{"compound": "PtTe (platinum telluride)", "space_group": "R3̄m", "method": "r2SCAN", "principal plasma energy ratio ħω_p,mid/ħω_p,max": 1, "flat-surface absorptance averaged over the solar spectrum [%]": 37, "visible light transmittance of a film 10 nm thick [%]": 23, "−ε_1/ε_2 at 633 nm": 0.15, "R(633 nm) [%]": 60, "absolute reflectance anisotropy between polarizations at 633 nm [points]": 6}
{"compound": "δ-ZrH2", "space_group": "Fm-3m", "system": "(110) surface", "method": "r2SCAN", "surface energy γ [J m⁻²]": 1.6}
{"compound": "TiMoRu₂ intermetallic", "space_group": "Fm3̄m", "method": "PBEsol", "atomic volume [Å^3/atom]": 14}
{"compound": "ScCrS₃ (scandium chromium sulfide)", "space_group": "P6₃22", "method": "r2SCAN", "ΔH_f [eV per atom]": -1.6}
{"compound": "Mo₁₆S₃₁ (molybdenum sulfide)", "space_group": "R3m", "method": "HSE06", "calculated band gap E_g [eV]": 1.1}
{"compound": "Ba3LaZr2Ti2N8", "space_group": "C2/m", "method": "r²SCAN+rVV10", "lowest of the three principal plasma energies [eV]": 1.82, "principal plasma energy ratio ħω_p,mid/ħω_p,max": 0.96, "flat-surface absorptance averaged over the solar spectrum [%]": 75, "visible light transmittance of a film 10 nm thick [%]": 79, "−ε_1/ε_2 at 1550 nm": 1.08, "R(1550 nm) [%]": 52}
{"compound": "Ge4Se3S", "space_group": "R3m", "method": "r²SCAN+rVV10", "incompressibility [GPa]": 33}
{"compound": "LiMgSb", "space_group": "P4/nmm", "method": "r²SCAN+rVV10", "total magnetic moment per atom [μ_B/atom]": 0.0}
{"compound": "YOF", "space_group": "P-4", "system": "(101) surface", "method": "r2SCAN", "surface energy γ [J m⁻²]": 1.1}
{"compound": "CoNi₃Si₈ (cobalt nickel silicide)", "space_group": "I4/mmm", "system": "spin-orbit: if heavy", "method": "phonons alone in r²SCAN, at 300 K", "ρ_ph(300 K) from r2SCAN with any SOC correction [μΩ-cm]": 6.80, "electron mean free path λ at 300 K (r2SCAN, with any SOC correction) [nm]": 35.0}
{"compound": "RbHf₆C₂N₄F₂₁", "space_group": "C2/m", "method": "r²SCANh", "remark": "without LO-TO splitting", "highest-frequency Γ mode without LO–TO splitting [cm-1]": 2249}
{"compound": "BiVO4", "space_group": "I-42m", "method": "DD-r²SCANH with spin-orbit coupling", "energy by which the lowest direct gap exceeds the band gap with the DD-r2SCANH functional [eV]": 0.19}
{"compound": "Cs3Ag", "space_group": "Cmcm", "system": "no spin", "method": "r2SCAN", "atomic volume [Å^3/atom]": 86}
{"compound": "Mn4Al3Si5", "space_group": "P4mm", "system": "double counting: fixed, bands: r2scan, kelvin: 600", "method": "r²SCAN+DMFT at 600 K with a fixed double counting", "sensitivity of the electrical resistivity to a factor-of-ten decrease in the assumed scattering rate [%]": 48}
{"compound": "In₂SbSe₂", "space_group": "C2/m", "system": "wavelength: 980, thickness: 1000, diameter: 20, bias: 1, gap: HSE06, bands: hse06", "method": "AMSET (on HSE06's bands)", "μ_e in the photodiode [cm2/V·s]": 323.1, "photodiode hole mobility μ_h [cm2/V·s]": 19.1}
{"compound": "ordered W₀.₂₅Mo₀.₇₅Se₂", "space_group": "P6₃/mmc", "method": "HSE06+D3", "ΔH_f [eV per atom]": -0.7}